Computed values

formula, space group, method, remark, enthalpy of formation [eV/atom]
P3Se2S, P-3m1, PET-MAD-S 1.6 (machine-learned potential), -, 0.44
W3Nb, Pm-3m, PET-OMAD-S (machine-learned potential), -, 0.50
V2WP3, P-62c, r2SCAN, doubtful, -0.75
orthorhombic ordered Al0.25Ga0.75N, "Imm2, #44", PET-OMat-S (machine-learned potential), doubtful: it includes the strain energy of another functional's geometry, -0.38